{"formula": "Mg4TaNbO9", "sg": "No. 158", "xc": "HSE", "computed minimum direct band gap [eV]": 5.494}
{"formula": "Si2CN4", "sg": "No. 41", "case": "uniaxially strained by +0.5% along [010]", "xc": "HSE", "computed minimum direct band gap [eV]": 5.850, "elastic strain energy [meV atom⁻¹]": 0.386, "tension-positive uniaxial stress [GPa]": 1.905}
{"formula": "C2Cl4N3P", "sg": "No. 63", "case": "at 0.5 gigapascals", "xc": "r²SCAN+D3(BJ)", "computed minimum direct band gap [eV]": 3.927}
{"formula": "MgAl2GeO6", "sg": "No. 146", "xc": "HSE", "computed minimum direct band gap [eV]": 6.568}
{"formula": "KH2PO3S", "sg": "No. 8", "xc": "MS2", "computed minimum direct band gap [eV]": 5.405}
{"formula": "Ca2Pd2TeSeO12", "sg": "No. 5", "xc": "HSE", "computed minimum direct band gap [eV]": 3.624, "hole effective mass mh* harmonically averaged over directions [m_0]": 3.387}
{"formula": "LuScO3 (lutetium scandium oxide)", "sg": "No. 160", "xc": "B3LYP", "computed minimum direct band gap [eV]": 5.400}
{"formula": "alpha-tin(II) oxide", "sg": "No. 129", "case": "sheared by +3.6% between the [001] and [110] axes", "xc": "HSE06+D3(BJ)", "computed minimum direct band gap [eV]": 2.582, "experimental value": "unstrained SnO (P4/nmm): smallest direct gap 2.5 eV"}